1. hydroxylated MgO(111), with 13.1 bridging OH per nm², etch step *Mg + *OH + HCl(g) → *Mg-Cl + H2O(g) (HCl turning OH into H2O), 0.91 nm² cell: r2SCAN+rVV10 (remark: the saddle covers only a later part of the step; the saddle may be that of another motion) Mg-Cl distance at the transition state (a bond that the reaction forms) 3.93 Å, O-H distance at the transition state (a bond that the reaction forms) 0.99 Å, scissile Cl–H bond length in the transition structure 2.10 Å, O-Mg distance at the transition state (a bond that the reaction breaks, shortest of 3) 3.64 Å, O-Mg distance at the transition state (a bond that the reaction breaks, longest of 3) 4.76 Å